DFT results

## In₁₁Sb₃O₂₄ (P1)
r²SCAN results
mean Bader basin volume (In): 11.8 Å³
mean Bader basin volume (Sb): 9.3 Å³
mean Bader basin volume (O): 12.8 Å³

## Ca(N₃)₂·2H₂O (P2₁/c)
r2SCAN+rVV10 results
bulk over shear modulus: 2.18
longitudinal sound speed: 5.88 km/s
transverse sound speed: 3.14 km/s
mean sound speed: 3.51 km/s
Debye temperature: 487 K
minimum lattice thermal conductivity: 1.5 W/(m K)

## Zr₃Pd₂Zn₇ (R3̄m)
r²SCAN results
mean Bader basin volume (Zr): 16.8 Å³
mean Bader basin volume (Pd): 18.7 Å³
mean Bader basin volume (Zn): 15.2 Å³

## Na₂Cu₂Se₃ (C2/m)
r²SCAN results
wavelength (dip in reflectance): 440 nm
reflectance (dip in reflectance): 12 %

## Cu₂MnAlSe₄ (I4̄2m)
r²SCAN results
band centre from the Fermi level (filled shells, Se 4p): -3.32 eV

## CaAg2(SeO3)2 (C2/m)
r²SCAN results
r2SCAN gap without the coupling: 2.65 eV

## Mg3Zn4 (P63/m)
r²SCAN results
states at the Fermi level per eV per atom of its element (Zn 3d): 0.005

## CdPuO4(OH)2 (P1)
r2SCAN + SOC results
valence spin splitting: 69 meV
valence spin splitting coefficient α: 0.21 eV Å
conduction spin splitting: 37 meV

## PbMn₂F₈ (I4̄2m)
r2SCAN+U shifted to the HSE06 gap results
refractive index at long wavelengths: 1.69
electronic permittivity: 2.85
refractive index at 589 nm: 1.72
birefringence at long wavelengths: 0.053
birefringence at 589 nm: 0.053
Abbe number: 25

## K₃Bi₃SnS₈ (R3̄m)
r2SCAN + SOC results
valence spin splitting: 0.00 meV
valence spin splitting coefficient α: 0.00 eV Å
conduction spin splitting: 0.00 meV
conduction spin splitting coefficient α: 0.00 eV Å

## SrCaAuSi₃ (Fmmm)
r²SCAN results
interband ε2 (0.5 eV): 17
interband ε2 (0.75 eV): 28
interband ε2 (1 eV): 12
interband ε2 (1.25 eV): 7.6
interband ε2 (1.5 eV): 7.7
interband ε2 (2 eV): 13

## V₇Mo₂ (C2/m)
r²SCAN results
formation energy: -0.07 eV/atom